Computed values

Task: estimate the DFT-HSE06 result for H_i near the nitrided SiO2/4H-SiC(11-20) interface (2.1 Å inside a-SiO2 from interface 1, coordinated by 1 N (q = +1) or 1 Si (q = -1)) (remark: one site in one model; a metastable level; its rebonding leaves an atom further out short of a bond; this method missed its lab check).
Answer: transition level above valence band of 4H-SiC (0/-1) 1.71 eV, transition level below conduction band of 4H-SiC (0/-1) 1.43 eV, transition level above valence band of amorphous SiO2 (0/-1) 4.25 eV and transition level below conduction band of amorphous SiO2 (0/-1) 3.22 eV